Computed values

* C_O+H near the a-SiO<sub>2</sub>/a-InGaZnO<sub>4</sub> interface (model 2), 1.9 angstroms inside the InGaZnO<sub>4</sub> (amorphous) from interface 1: HISS (remark: one site in one model; a metastable level in HSE06; the same calculation in HSE06 missed its lab check) +2/+1 trap level above the valence band edge of amorphous InGaZnO<sub>4</sub> 1.93 eV